Compound & Space group & Case & Method & EA [eV] \\
\hline
PbFCl-type GdOCl & - & (100)-oriented surface, 5.8 Å thick film & PBEsol+SOC & 3.19 \\
Li2CaI4 & C2/m & (010) surface, 11.4 Å film & GGA-PBEsol & 2.67 \\